{"formula": "AgMnFeCl₆", "sg": "R3", "xc": "r2SCAN+U+rVV10", "net moment [μB per atom]": 0.00}
{"formula": "Sr2Sb2O7", "sg": "Imma", "xc": "HSE06 hybrid DFT", "volume [Å³ per atom]": 13.6}
{"formula": "RbKSn2", "sg": "Cc", "xc": "r2SCAN meta-GGA", "volume [Å³ per atom]": 42.1}
{"formula": "GdRuPH", "sg": "P4/nmm", "xc": "r2SCAN meta-GGA", "density [g/cm³]": 8.24, "energy above competing phases [meV/atom]": -54, "cohesive energy [eV/atom]": 5.05, "states at Fermi level [per eV per atom]": 0.36}
{"formula": "LiMnO₂", "sg": "C2/c", "xc": "r2SCAN meta-GGA", "net moment [μB per atom]": 0.00}
{"formula": "celestine (SrSO₄)", "sg": "Pnma", "xc": "diffusion Monte Carlo on cohesion (with LDA's fixed nodes, against r2SCAN)", "correction by diffusion Monte Carlo to the cohesive energy [eV per atom]": -0.10}
{"formula": "ScAl(BO₃)₂", "sg": "R3̄", "xc": "r2SCAN meta-GGA", "density [g/cm³]": 3.53, "energy above competing phases [meV/atom]": 2, "cohesive energy [eV/atom]": 6.82}
{"formula": "SbSeI", "sg": "Pnma", "xc": "r2SCAN+D4", "density [g/cm³]": 5.57, "measured": "density 5.88 g/cm³ (298 K, X-ray)"}